Simulation summary

We ran HSE06 on ErPSe4 [No. 2] (remark: 4f levels left out) and found that its calculated energy gap is 2.0 eV.
When Nb(NS2)8(AsF6)7F6 [No. 12] is calculated with HSE06, the calculated Eg (with SOC) is 3.34 eV.